transition-state theory with Eckart tunneling on ωB97M-V//ωB97X-D3(BJ) predicts that BBr$_{3}$ + SiCl(CH$_{3}$)$_{3}$ → BBr$_{2}$Cl + SiBr(CH$_{3}$)$_{3}$ (gas-phase ligand exchange) (remark: not checked against measurements) has a log10 k at 100 °C (high-pressure limit, k in cm³ molecule⁻¹ s⁻¹) of -29.0, a log10 k at 200 °C (high-pressure limit, k in cm³ molecule⁻¹ s⁻¹) of -26.1, a log10 k at 300 °C (high-pressure limit, k in cm³ molecule⁻¹ s⁻¹) of -24.2 and a log10 k at 400 °C (high-pressure limit, k in cm³ molecule⁻¹ s⁻¹) of -22.8.

LAK on r²SCAN geometries gives an In atom (neighbours O at 2.09 and 2.14 Å; H at 2.02 Å; nearest metal Zn at 3.24 Å; 1.59 Å from the defect) with the most spin in its sphere at an O vacancy holding one H (charge 0; as H on metal; the missing O was bonded to 2 In and 2 Zn; nearest metals In at 1.6 Å, In at 2.1 Å, Zn at 2.3 Å, Zn at 3.1 Å and Zn at 3.5 Å) in amorphous In-Ga-Zn oxide (In:Ga:Zn = 5:1:6) (remark: a learned potential made the glass; it may ionize in a larger cell; this form is never the stable one in HSE06) a s-like net spin within the atom's PAW radius of 0.232 electrons, a p component of the local spin magnetization in the PAW sphere of 0.091 electrons and a d component of the site-projected spin magnetisation (PAW sphere) of -0.009 electrons.

PBE0-D3(BJ)//ωB97X-D3(BJ) gives the gas-phase abstraction Ti(CH3)2Cp2 + H → Ti(CH2)(CH3)Cp2 + H2 (remark: the same calculation in ωB97M-V missed its lab check on activation energies) an enthalpy of the doublet transition state relative to the separated reactants at 298 K of 5.9 kJ/mol.

DD-r²SCAN gives Ga on Si's site next to Ga on Si's site in diamond cubic Si in Fd-3m (net spin 1 μB at charge -1 and 0 μB at charge -2) (remark: the pair isn't bound at some charges; such barriers missed their lab check, and real ones can be far lower) an electron capture barrier E$_{b}$ (classical, CCD, initial charge state q = -1) of 0.00 eV, an E$_{b}$ (Marcus), electron capture, q = -1 of 0.01 eV and an E$_{b}$ (Marcus), hole capture, q = -2 of 0.56 eV.

r²SCAN on r²SCAN+rVV10 geometries predicts that a Zn atom (bonded to 2 C, and to Ru of the surface) of intact adsorbed ZnMe2 on Ru(0001) surface with a 1/4 ML p(2×2) oxygen adlayer in hcp hollow sites (surface coverage 0.99 nm⁻²) (remark: at best metastable, as a reacted form is lower) has a ground-state QTAIM charge of Zn of 0.82 e, a final-state partial charge on Zn from Bader analysis, including the charge of the core hole of 1.27 e and a ΔN$_{Bader}$ of the adsorbate (core-hole state minus ground state, overestimates charge transfer) of 0.45.

rev-vdW-DF2 gives an adlayer of Cp on Al-terminated D023-ZrAl3(110) (2.45 nm² cell) a WF at 0.4 per nm² of 4.11 eV, an average QTAIM (Bader) charge per adsorbate at 0.4 nm⁻² of -0.78 e, a WF at 0.8 per nm² of 4.02 eV, an average QTAIM (Bader) charge per adsorbate at 0.8 nm⁻² of -0.79 e, a WF at 2.0 per nm² of 3.98 eV and an average QTAIM (Bader) charge per adsorbate at 2.0 nm⁻² of -0.79 e.

r²SCAN ΔSCF on HSE06 geometries gives an O atom (bonded to 3 Al at 1.77 to 1.87 Å; 2.5 Å from the defect's centre; 2.7 Å into the amorphous Al2O3 from the interface) at an O vacancy (charge 0; 3.3 Å into the amorphous Al2O3 from the interface) in a stack of amorphous Al2O3 on amorphous In3GaZn2O8 (remark: atoms' shifts narrowly missed their lab check; one small model of the interface) a change in the same atom's O 1s binding energy on introducing the defect of -0.12 eV.

PBEsol gives the band of the rock of CH3 bonded to C (mixed with the rock of CH3 bonded to N; rock of CH2 bonded to C and N; the 2nd highest in wavenumber of 3 such; 3 modes per cell) at the reacting site after the step Hf(NEtMe)4 → Hf(NEtMe)3* + NEtMe* on Si$_{3}$N$_{4}$(0001) (β phase, clean surface) (cell area 1.5 nm²) (remark: not checked against measurements; the product may have lower forms) an IR intensity per cell from the dynamic dipole normal to the surface of 1.9 km/mol.

r²SCAN+rVV10//rev-vdW-DF2 gives SiIN(C(CH$_{3}$)(NCH$_{3}$))(CH$_{3}$)* → SiN(C(CH$_{3}$)(NCH$_{3}$))(CH$_{3}$)* + I* on the Co/Si-terminated CoSi$_{2}$(110) surface (remark: not checked against measurements) a reaction energy with each species adsorbed separately of -0.91 eV.

HSE06 predicts that an interstitial C defect in the near-interface region of an Al$_{2}$O$_{3}$/4H-SiC(0001) stack (4H-SiC (000$\bar{1}$) C-face/Al$_{2}$O$_{3}$, interface 2, 5.4 Å into the 4H-SiC, charge +2 bonded to 1 C and 2 Si, charge -2 bonded to 4 Si) (remark: one site in one model; the defect moves or rebonds away from this site; its depth differs with its charge) has a total spin moment in charge state -2 of 0.00 μ_B, a shortest interatomic distance from the C atom to a bonded neighbour, Si, charge state -2 of 1.812 Å and an intrinsic atomic orbital (IAO) partial charge of C in charge state -2 of -1.07 e.

r2SCAN predicts that a recoiling O atom in InGaZnO4 (layered, Ga/Zn-ordered structure, axes b < a < c, bonded to 2 Ga and 2 Zn, 182-atom cell at 0 K, kicked along [0.08 1 0.03], 40° from pointing at a bonded neighbour, on a line that passes 0.6 Å from the O atom 3.2 Å ahead, one trajectory after a recoil of 17.2 eV) (remark: not checked against measurements) has an E$_{stored}$ (relaxed defect configuration) of 5.82 eV.

r2SCAN predicts that the recoil ejection of AlF from the surface of fluorinated Al$_{2}$O$_{3}$(0001) (α phase) with 5.1 terminal and 5.1 bridging F atoms/nm² (whole AlF group kicked away from the surface along its normal, ligands shared with neighbours included, 5 Al-O and 2 F-Al surface bonds, Al 3.24 Å below the topmost atom, 1.37 nm² slab cell at 0 K) has a mean partial charge from Bader analysis on the oxygen attached to it before momentum transfer of -1.66 e.

RPBE predicts that an unsaturated bond on a Si atom bonded to three other Si atoms, close to the interface of Al$_{2}$O$_{3}$ on Si(001) (0.5 Å into the Si from interface 2, the lower (001) face of Si against Al2O3, total charge 0, reaction: among the atoms of Si• + HCl, a step that breaks O-H) (remark: one path at one site in one model; a more direct path may be much lower; the start was held apart, and is no minimum; more than one step, with one saddle converged; the start differs between HSE06 and r2SCAN; not checked against measurements) has an E$_{a}$,fwd of 0.52 eV.

PBEsol gives intergranular diffusion of H along the Σ9 (221)[1$\bar{1}$0] symmetric tilt boundary in fcc Cu (remark: the same calculation in r2SCAN missed its lab check) an activation energy for diffusion along [1$\bar{1}$0] (including any defect formation energy) of 0.12 eV, an activation energy for diffusion along [11$\bar{4}$] (including any defect formation energy) of 0.48 eV, an activation energy in the easiest direction minus the bulk value of -0.28 eV and an activation enthalpy of s·δ·D$_{gb}$ relative to volume diffusion, lowest-energy direction of -0.46 eV.

r2SCAN gives S-doped InN (P63mc, 2.78% of N sites substituted, 8.9×10²⁰ cm⁻³) (regular array of uncharged dopant atoms, r2SCAN-optimized cell of the undoped host, site point group 3m) (remark: not checked against measurements) a mean bond distance between the sulfur atom and its first neighbours of 2.484 Å, a minimum nearest-neighbour distance of S of 2.476 Å, a largest first-shell S–neighbor separation of 2.510 Å, a displacement of the S atom from its ideal lattice site of 0.04 Å and a mean undoped-host bond length at the substitution site of 2.163 Å.

BEEF-vdW on rev-vdW-DF2 geometries predicts that an ordered monolayer of the amine C10H6F17N (R-NH2 → RNH2*, R = 1H,1H,2H,2H-perfluorodecyl) on bare Pd(111) substrate (remark: this kind of calculation missed its lab check; r2SCAN+rVV10's magnetism here may be an artefact) has a packing density with the lowest energy per molecule among 2.54, 3.05 and 3.81 of 2.54 molecules/nm².

r²SCAN+rVV10 gives a polar Pca2_1 Hf$_{0.5}$Zr$_{0.5}$O$_{2}$(001) slab between the Ti faces of two TiN(111) electrodes shorted together (8 cation planes thick, ordered alloy, rock-salt TiN strained to fit the film, abrupt single-domain model, polarization counted from cubic fluorite, polarized from bottom to top, with one O vacancy in the outermost layer at the bottom interface, one per 79 Å², neutral cell) (remark: not checked against measurements; the film became distorted at an interface) a distance from the removed atom's site to the nearest zirconium after ionic relaxation of 2.45 Å and a distance from the removed atom's site to the nearest hafnium after ionic relaxation of 2.32 Å.

RPBE on r²SCAN geometries predicts that titanium in place of an tungsten atom in amorphous W$_{50}$Si$_{20}$N$_{30}$ (avg. over sites) (remark: not checked against measurements; a learned potential made the glass; some hops don't start from their lowest state; some hops end in hardly any well; sites were chosen for an easy hop of the host's atom) has an E$_{m}$ into a neighbouring V_W of 0.92 eV.

r²SCAN+rVV10 gives a free-standing (100) film of 6 cation layers cut from rutile (P42/mnm) TiO2 (2×2 cell, with 1 × (O replaced by 2 Cl) on each face per 54 Å² cell) (remark: not checked against measurements) a ⟨d$_{M}$–O⟩ for surface μ_3-O of 1.97 Å and a mean QTAIM charge of surface O with 3 nearest-neighbour cations of -1.19 e.

HSE06 gives interstitial O near the interface of Hf0.5Zr0.5O2/SiO2 on Si(001) (4.6 Å into the amorphous Hf0.5Zr0.5O2 from interface 3, the second interface of SiO2 with Hf0.5Zr0.5O2, bonded to 1 Hf + 2 Zr at charge -2) (remark: one site in one model) a total spin moment in charge state -2 of 0.00 μ_B, a shortest interatomic distance from the O atom to a bonded neighbour, Zr, charge state -2 of 2.070 Å and an intrinsic atomic orbital (IAO) partial charge of O in charge state -2 of -0.79 e.

RPBE predicts that Cu substituting for W at the coincidence interface of tetragonal WSi2(110) with N-terminated TiN(111) (one solute atom per 0.71 nm², matched at 4:9 surface cells, rotated by 0.2°, TiN strained by 1.2% and 0.4%) (remark: not checked against measurements; an idealized interface, with no sites tried inside the TiN; the solute relaxes over 1 Å off that site) has a solute segregation energy to the energetically preferred site from a substitutional site in bulk WSi$_{2}$ (negative if bound) of -2.20 eV.

r²SCAN+rVV10 predicts that a 4-atom Ru cluster on bare GaN(10-10) (lowest flat-lying form) has a sum of the Bader charges of the cluster atoms of 0.34 e and a Hirshfeld-partitioned net spin moment on the supported cluster of 0.1 μ_B.

G₀W₀@r²SCAN + r²SCAN relaxation energies predicts that a Pd substitutional on Al (PdAl) in Ga$_{3}$AlP$_{4}$ (gallium aluminum phosphide) in P$\bar{4}$3m, no. 215 (atomically ordered alloy) (remark: less sure for a partly filled d or f shell; a charge may not be stable; not converged with the cell's size; not checked against measurements) has a (+/2+) CTL above the VBM of 0.15 eV and a (3−/2−) CTL above the VBM of 2.29 eV.

r2SCAN predicts that an unsupported 3.09-nm-thick nanosheet with (100) faces, made of osmium monosilicide in Pm$\bar{3}$m, no. 221 (conduction along [010] at 300 K, 21 layers of atoms, each face ending in silicon) (remark: not checked against measurements; magnetic here, unlike the bulk, perhaps spuriously; functionals differ widely on its moments; another spin state competes) has a ballistic conductance per unit width at E − E$_{F}$ = -0.2 eV of 18.3 G₀/nm, a ballistic conductance per unit width at E − E$_{F}$ = -0.1 eV of 18.3 G₀/nm, a ballistic conductance per unit width at E − E$_{F}$ = +0.1 eV of 16.6 G₀/nm and a ballistic conductance per unit width at E − E$_{F}$ = +0.2 eV of 16.5 G₀/nm.